First-principles data

| crystal | space group | system | observed | method | result |
|---|---|---|---|---|---|
| willemite-II Si3N4 | - | under +3.38% shear between [001] and [110] | - | DFT (PBE) | mean distance to the nearest neighbour 1.749 Å; shortest distance from N to its first shell of neighbours 1.744 Å; longest distance from N to its first shell of neighbours 1.768 Å |
| tetragonal NaTaO3 | P4/mbm, tetragonal | - | NaTaO3 (perovskite, Pnma): band gap 4.0 eV (powder, solid-state synthesis at 850 °C) | DFT (PBEsol) | theoretical smallest direct gap 2.636 eV |